GaPt9V2 (P4/mmm), platinum-site nickel (site 1 of 4), Ni doping level: 11.1% by MS1 -> N(E) within ~0.4 eV of EF 0.632 states/eV per atom, spin polarisation near the Fermi level 24.78 %, net spin magnetization integrated over the cell 3.464 Bohr magnetons, largest on-site spin moment 1.330 Bohr magnetons